Calculated properties

formula  case  method  remark  binding energy (positive if bound) relative to interstitial H 7.9 Å into the Si (Fermi level at the VBM of Si) [eV]  binding energy (positive if bound) relative to interstitial H 7.9 Å into the Si (Fermi level at mid-gap of Si) [eV]  binding energy (positive if bound) relative to interstitial H 7.9 Å into the Si (Fermi level at the CBM of Si) [eV]
substitutional P on the Si site with added H near the HfO2/Si(001) interface  distance from interface 1 3.1 Å, within Si, upper (001) face adjoining HfO2  HSE06  one site in one model; its depth differs with its charge; not checked against measurements  1.87  1.87  1.23